When cubic ZnS(110) covered by tetragonal Sn(110) is calculated with r²SCAN+rVV10, the shortest distance across the interface is 2.59 Å and the interfacial dipole is -0.580 eV. When monoclinic ZrSe3(001) covered by hexagonal Tl(10-10) is calculated with r²SCAN+rVV10, the shortest distance across the interface is 2.97 Å and the interfacial dipole is -1.45 eV. We ran r²SCAN+rVV10 on P63/mmc MoS2(0001) on 4H SiC(0001)A and found that its shortest distance across the interface is 2.35 Å. We ran r²SCAN+rVV10 on cubic CaSe(100) covered by hexagonal NbGe2(0001) and found that its shortest distance across the interface is 2.73 Å and its interfacial dipole is 0.957 eV.